First-principles data

PW91 predicts that Al4 As1 P3 in No. 38 ((001) in-plane biaxial strain of -1.2%) has a calculated electronic band gap of 1.27 eV.